Simulation summary

## reaction 5 MoCl5(g) + 34/3 SiH3CH3(g) → Mo5Si3(s) + 25/3 SiCl3CH3(g) + 31/2 H2(g) + 3 CH4(g)
r2SCAN+rVV10//rev-vdW-DF2 results
remark: this method missed its lab check, putting depositions too far uphill
reaction energy (electronic): -23.65 eV
Δ_rG at 200 °C, p_i = 1 bar for every gas: -28.23 eV
Δ_rG at 300 °C, p_i = 1 bar for every gas: -29.10 eV
Δ_rG at 400 °C, p_i = 1 bar for every gas: -30.01 eV

## reaction Co(tmeda)Cl2(g) + 1/2 Si2H6(g) → Co(s) + CH3N(CH3)CHCHN(CH3)CH3(g) + SiCl2(g) + 5/2 H2(g), tmeda: tetramethylethylenediamine
r2SCAN+rVV10//rev-vdW-DF2 results
remark: this method missed its lab check, putting depositions too far uphill
reaction energy (electronic): 2.71 eV
Δ_rG at 200 °C, p_i = 1 bar for every gas: 0.38 eV
Δ_rG at 300 °C, p_i = 1 bar for every gas: -0.02 eV
Δ_rG at 400 °C, p_i = 1 bar for every gas: -0.43 eV

## W(s) formation from W(CO)6(g) and 6 H2O(g) with 6 CO2(g) and 6 H2(g) as by-products
RPBE//rev-vdW-DF2 results
remark: this method missed its lab check, putting depositions too far uphill
reaction energy (electronic): 0.21 eV
Δ_rG at 200 °C, p_i = 1 bar for every gas: -3.09 eV
Δ_rG at 300 °C, p_i = 1 bar for every gas: -3.56 eV
Δ_rG at 400 °C, p_i = 1 bar for every gas: -4.05 eV

## the reaction Ru(hfac)2(CO)2(g) + 11 HCHO(g) → Ru(s) + 3 C2H4(g) + 17 CO(g) + 12 HF(g), hfac: hexafluoroacetylacetonate
optB88-vdW//rev-vdW-DF2 results
remark: this method missed its lab check, putting depositions too far uphill
reaction energy (electronic): 4.61 eV
Δ_rG at 200 °C, p_i = 1 bar for every gas: -11.10 eV
Δ_rG at 300 °C, p_i = 1 bar for every gas: -14.15 eV
Δ_rG at 400 °C, p_i = 1 bar for every gas: -17.19 eV

## reaction RuCl2(CO)3(g) + 5/2 AlH(CH3)2(g) → RuAl(s) + 5/4 Al(CH3)2Cl(g) + 1/4 AlCl3(g) + 3 CO(g) + 5/2 CH4(g)
RPBE//rev-vdW-DF2 results
remark: this method missed its lab check, putting depositions too far uphill
reaction energy (electronic): -4.16 eV
Δ_rG at 200 °C, p_i = 1 bar for every gas: -5.85 eV
Δ_rG at 300 °C, p_i = 1 bar for every gas: -6.22 eV
Δ_rG at 400 °C, p_i = 1 bar for every gas: -6.58 eV

## solid platinum formation via PtF6(g) + 3/2 CH3OH(g) → Pt(s) + 3/2 CO(g) + 6 HF(g)
optB88-vdW//rev-vdW-DF2 results
remark: this method missed its lab check, putting depositions too far uphill
reaction energy (electronic): -6.04 eV
Δ_rG at 200 °C, p_i = 1 bar for every gas: -9.60 eV
Δ_rG at 300 °C, p_i = 1 bar for every gas: -10.29 eV
Δ_rG at 400 °C, p_i = 1 bar for every gas: -10.97 eV